r2SCAN+rVV10 gives NiPtS4 (P2/m) a nearest neighbours (Ni–S) of 2.27 Å and a nearest neighbours (Pt–S) of 2.37 Å. r2SCAN+rVV10 predicts that TlPbSeI (R3m) has a nearest neighbours (Pb–Se) of 2.97 Å, a nearest neighbours (Tl–Se) of 3.22 Å and a nearest neighbours (Pb–I) of 3.40 Å. DFT-r2SCAN predicts that Ba1 H6 Pt1 (R-3m, rhombohedral) has a nearest neighbours (Pt–H) of 1.63 Å and a nearest neighbours (Ba–H) of 2.82 Å. DFT-r2SCAN predicts that Pd$_2$InBi (Pbcm, no. 57) has a nearest neighbours (Pd–In) of 2.73 Å and a nearest neighbours (Pd–Bi) of 2.79 Å. DFT-r2SCAN predicts that LaMg$_2$AgAu$_4$ (R$\bar{3}$m, no. 166) has a nearest neighbours (Mg–Au) of 2.71 Å, a nearest neighbours (Ag–Au) of 2.79 Å and a nearest neighbours (La–Au) of 3.18 Å. r2SCAN+rVV10 predicts that CsRbIn2Br8 (I-4) has a nearest neighbours (In–Br) of 2.52 Å, a nearest neighbours (Rb–Br) of 3.49 Å and a nearest neighbours (Cs–Br) of 3.57 Å. DFT-r2SCAN gives SrMoON2 (Pmc21) a nearest neighbours (Mo–N) of 1.75 Å, a nearest neighbours (Mo–O) of 1.90 Å and a nearest neighbours (Sr–N) of 2.58 Å. DFT-r2SCAN gives ScZr$_2$TiBi$_2$ (I4mm, no. 107) a nearest neighbours (Sc–Bi) of 2.91 Å, a nearest neighbours (Ti–Bi) of 3.02 Å and a nearest neighbours (Zr–Zr) of 3.02 Å. DFT-r2SCAN gives YAgAu$_3$ (P2$_1$/m, no. 11) a nearest neighbours (Ag–Au) of 2.85 Å and a nearest neighbours (Y–Au) of 2.95 Å. r2SCAN+rVV10 predicts that Ce$_3$Au$_3$Sb$_4$ (I$\bar{4}$3d, no. 220) has a nearest neighbours (Au–Sb) of 2.83 Å and a nearest neighbours (Ce–Au) of 3.09 Å. DFT-r2SCAN predicts that Ti$_3$TaSn$_2$ (P$\bar{3}$m1, no. 164) has a nearest neighbours (Ti–Sn) of 2.75 Å and a nearest neighbours (Ti–Ta) of 2.86 Å. DFT-r2SCAN gives Ag$_2$Cl$_2$F (Cc, no. 9) a nearest neighbours (Ag–F) of 2.21 Å and a nearest neighbours (Ag–Cl) of 2.51 Å. r2SCAN+rVV10 gives Sn$_2$AsP (R3m, no. 160) a nearest neighbours (Sn–P) of 2.51 Å and a nearest neighbours (Sn–As) of 2.61 Å. DFT-r2SCAN gives LiAg$_2$PdCl$_6$ (P1, no. 1) a nearest neighbours (Li–Cl) of 2.33 Å, a nearest neighbours (Pd–Cl) of 2.34 Å and a nearest neighbours (Ag–Cl) of 2.51 Å. DFT-r2SCAN gives Rh2NiSb (I4/mmm) a nearest neighbours (Rh–Ni) of 2.68 Å and a nearest neighbours (Rh–Sb) of 2.68 Å. r2SCAN+rVV10 gives Rb$_3$TlI$_4$ (I4/mmm, no. 139) a nearest neighbours (Tl–I) of 3.52 Å and a nearest neighbours (Rb–I) of 3.61 Å.